We ran harmonic transition-state theory on rev-vdW-DF2 on the reaction Zn(C2H5)2F* + MoF4* → Mo(C2H5)F4* + Zn(C2H5)F* on Mo(110) (remark: this method missed its lab check on barriers; the barrier may be far too high, as the path may not begin at the reactant's lowest pose; only an estimate, as no saddle converged) and found that its 300 °C reverse rate constant per site at unit coverages, log10(k/s⁻¹) is 4.2.